The band of the bend of OH bonded to Si and Zr (one mode per cell) at the reacting site after the step O-SiMe3* + ZrCl4 → O-ZrCl3* + SiMe3Cl (earlier: SiMe3(NMe2) binds at O-H and loses NMe2 as HNMe2) on α-cristobalite SiO2(101) with 4.9 single silanols per nm² (1.6 nm² cell) was studied in PBEsol (remark: such values missed their lab check in r2SCAN+rVV10; the product may have lower forms), where its harm. freq. equals 1134 cm^-1.
Within LAK on r²SCAN geometries, an O atom (bonded to 2 Ga and 1 Zn at 1.81 to 1.97 Å) in amorphous Ga-Zn-O with Ga:Zn = 1:2 (defect-free, quenched sample 3) (remark: such values missed their lab check; a learned potential made the glass; the sign means little, as η is near 1) is found to have an oxygen-17 quadrupolar coupling C_Q of -4.84 MHz.
the aqueous cleavage of the Si-H bond of SiH2(OH)-H by F⁻ (3 further explicit waters, etchant at 1 mol/L, associative path) was studied in ωB97M-V/SMD//B3LYP-D4 (remark: this method missed its lab check; no saddle was found, so a constrained structure stands in for it; in ωB97M-V/SMD it lies below a neighboring minimum, so is no barrier from that side), where its ΔG‡(TS2) with respect to the separated reactants for Si–H bond scission at 25 °C equals 78.8 kJ mol⁻¹.
Within r²SCAN on HSE06 geometries, the (N_O–W_Hf) defect complex in ordered Hf0.5Zr0.5O2 (Pc, monoclinic) (polar orthorhombic phase, Hf and Zr in alternate (001) planes, charge 0, spin 1/2, on the O site with 2 Hf and 1 Zr at a mean 2.11 Å, about C1 symmetry, nucleus: O with 1 W at 2.09 Å, 2 Zr at 2.14 to 2.28 Å and 1 Hf at 2.38 Å, 2.09 Å from the atom with the most spin) (remark: in a test radical the isotropic part was over 25% off the all-electron value) is found to have an isotropic hyperfine parameter a for ¹⁷O of -4.99 MHz and a ¹⁷O anisotropic hfi parameter (A∥ − a)/2 of -4.01 MHz.
the gas-phase dissociative ionization e⁻ + P(NEt2)2(OH) → P(NEt2)(OH)⁺ + NEt2 + 2 e⁻ was studied in r²SCAN-D4//ωB97X-D3(BJ) (remark: not checked against measurements), where its thermodynamic energy threshold E_thr at 0 K equals 8.53 eV.
Within r²SCAN+rVV10, an O vacancy near the interface of nitrided SiO2 on the polar faces of 4H-SiC (0.6 Å into the amorphous SiO2 from interface 2, the C face, (000-1), of 4H-SiC against nitrided SiO2, total charge 0, reaction: Si-C + H2O → Si-OH + H-C) (remark: one path at one site in one model; an end point may not be fully relaxed; may include a change elsewhere in the stack; the path dips below its start; not checked against measurements) is found to have an initial-state energy relative to the isolated neutral site and gas-phase H2O of 0.18 eV.
Within RPBE on r²SCAN+rVV10 geometries, a short-circuited metal-ferroelectric-metal capacitor with (001)-oriented Pca21 HfO2 and RhAl(110) electrodes (8 cation planes thick, CsCl-type RhAl strained to fit the film, abrupt single-domain model, polarization counted from cubic fluorite) (remark: the same calculation in r2SCAN+rVV10 missed its lab check; includes any change in the interface's bonding) is found to have an electron barrier change ΔΦ_n upon polarization switching (away from the electrode minus toward it) of -0.63 eV.
Within optB88-vdW//rev-vdW-DF2, the reaction HCOOH* → CHOH* + O* on Ru(10-15) precovered with 2.4 Me-amd per nm² (1.69 nm² cell, Me-amd: N,N'-dimethylacetamidinate) (remark: the same calculation in rev-vdW-DF2 missed its lab check on clean surfaces' barriers) is found to have an intrinsic activation energy of the surface step, from the adsorbed reactant of 0.67 eV and a reverse activation barrier from the separately adsorbed products of 1.30 eV.
An O atom (bonded to 3 In and 1 Zn at 1.98 to 2.27 Å) in In-Ga-Zn oxide (amorphous, 5:1:3 metal atomic ratio) (defect-free, quenched sample 6) was studied in r²SCAN with semicore states (remark: such values missed their lab check; a learned potential made the glass), where its oxygen-17 quadrupolar coupling C_Q equals -2.25 MHz.
The (La_Zr–v_O) defect complex in monoclinic ZrO2 (charge -2, spin 1/2, on the O site with 3 Zr at a mean 2.09 Å, about C1 symmetry, nucleus: Zr with 6 O at 2.05 to 2.35 Å, 3.31 Å from the atom with the most spin) was studied in r²SCAN on HSE06 geometries (remark: not checked against measurements; the sign means little, as η is near 1), where its ⁹¹Zr nuclear quadrupole coupling constant (NQCC) equals 31.8 MHz.
Within r²SCAN+rVV10//rev-vdW-DF2, the reaction Ni(CH2CHCH2)2* → Ni(CH2CHCH2)(CH2CCH2)* + H* on Si-terminated NiSi2(111) precovered with 5.2 CH2CHCH2 per nm² (1.15 nm² cell) (remark: the same calculation in rev-vdW-DF2 missed its lab check on clean surfaces' barriers; the layer has a lower arrangement that the search missed; the surface itself rearranges; the search may have missed a lower arrangement of the layer; it binds differently on the clean surface) is found to have a ΔE_TS relative to the clean surface (gas-phase reference for both) of 3.42 eV.
Within r²SCAN, Si diffusion along the coincidence interface of W(001) with TiN(001) (matched at 8:9 surface cells, rotated by 45°, TiN strained by -0.2% and -0.2%) (remark: this method missed its lab check; an idealized interface) is found to have a relative energy of substitutional Si, referenced to the most stable Si state there of 0.09 eV, an E(Si_W + V_W pair) − E(most stable Si state there) of 0.75 eV and an E(Si interstitial or interstitialcy) − E(most stable Si state there) of 0.00 eV.